DFT results

r²SCAN+rVV10 predicts that the band of the Si-O stretch of OH bonded to Si (mixed with the motion of the slab's own bonds; the higher in wavenumber of 2 such; 2 modes per cell) at the reacting site before the step O-HfCl3* + N2H4 → O-HfCl2(NHNH2)* + HCl (earlier: HfCl4 binds at O-H and loses Cl as HCl) on α-cristobalite SiO₂(101) with a single-silanol density of 4.9 nm⁻² (cell area 1.6 nm²) (remark: not checked against measurements) has an absolute IR intensity A per cell (E-field perpendicular to the surface) of 18 km/mol. LAK on r²SCAN geometries gives an O atom (bonded to 1 Ga and 3 Zn; 3.58 Å from the defect) at an O vacancy holding one H (charge +1; as H on metal; the missing O was bonded to 2 Ga and 1 Zn; nearest metals Ga at 1.8 Å, Zn at 2.0 Å, Ga at 2.8 Å, Ga at 3.5 Å and Ga at 3.6 Å) in amorphous Ga-Zn oxide (Ga:Zn = 1:1) (remark: such values missed their lab check; a learned potential made the glass; the sign means little, as η is near 1) a ¹⁷O quadrupolar coupling constant C_Q of -3.39 MHz. r²SCAN+rVV10 predicts that a surface O atom (bonded to H, and to Si of the adsorbate; donating an H bond to O; 1.5 Å above the adsorbate-free surface's top heavy atom) beside reacted SiH2 (turned into H3OSi (with OH from the slab, on Si)) on Si(100)-2×1 surface saturated with H–Si–Si–OH dimers, all oriented the same way within a row (adsorbed at a surface density of 0.85 × 10¹⁴ per cm²) (remark: the surface is metastable, as it has a lower form; other products may be lower) has a r(O-H) of 0.97 Å, a substrate–adsorbate bond distance d(O–Si) of 1.63 Å and a r(H···O) as hydrogen-bond donor of 1.85 Å. r²SCAN+rVV10 gives ZB AlN containing 12.5% beryllium and 12.5% germanium (cation basis) (zero external stress, random alloy modelled by one Al₃₆Be₆Ge₆N₄₈ SQS) an effective CN of N of 4.0 and a mean bond length around N of 1.873 Å. B3LYP-D4/C-PCM gives the intermediate in the aqueous cleavage of the Si-H bond of Si(SiH3)3-H (a cluster model of silicon) by HF (2 further explicit waters, etchant at 1 mol/L, associative path; at this point: adduct) a d(Si–H) for the bond to the leaving group of 1.506 Å, a Si–F bond distance (new bond) of 1.781 Å and an angle θ between the newly formed bond and the bond to the leaving group (LG) of 89 °. r²SCAN+rVV10 gives the removal of one surface atom as TiBr4(g) on anatase TiO₂(001) after O-to-Br exchange of 5.5 O atoms/nm² (2 Br per O removed), starting from the clean surface (1.28 nm² surface cell) (remark: not checked against measurements; a rebuilt layer, which a real surface needn't reach; an upper bound; the starting surface has a lower form) a lowest removal energy found among the sites, with any ligands supplied by the surface of 0.56 eV. harmonic transition-state theory on RPBE//rev-vdW-DF2 gives the dissociation of adsorbed CHOH into adsorbed CH and OH on the Al-terminated Ni₂Al₃(101̄1) surface a lg(k_fwd/s⁻¹) at 200 °C of 10.6, a lg(k_fwd/s⁻¹) at 300 °C of 11.1, a lg(k_fwd/s⁻¹) at 400 °C of 11.5 and a log10 of the reverse reaction rate per site in s⁻¹ at unit coverages and 300 °C of -13.4. HSE06 gives Mg_Al-Zr_Al in alpha-Al₂O₃ (space group R3̄c, no. 167) (charge +1, spin 1/2, about C1 symmetry, nucleus: Al with 6 O at 1.81 to 2.01 Å, 1.84 Å from the atom with the most spin) a ²⁷Al quadrupolar coupling constant of -3.50 MHz, an asymmetry of the EFG tensor of 0.81, a Voronoi spin population of the atom of -0.009 electrons, a s contribution to the site's PAW-sphere spin magnetisation of -0.003 electrons, a Np↑ − Np↓ in the atom's PAW sphere of -0.005 electrons and an integrated d spin density inside the atomic PAW sphere of -0.002 electrons.